Simulation summary

Crystal	Space group	System	Method	Remark	E$_B$(Be 1s) − E$_B$(Be 1s, perfect crystal) [eV]	Initial-state contribution to the Be 1s core-level shift relative to the perfect crystal [eV]	Final-state contribution to the Be 1s core-level shift relative to the perfect crystal [eV]
wurtzite BeO	P6$_3$mc	point defect V$_{O}$, charge 0, atom: Be with 3 O at 1.65 to 1.66 Å, 1.6 Å from the defect	r²SCAN ΔSCF	such values missed their lab check, which had only other elements	-0.56	0.22	-0.78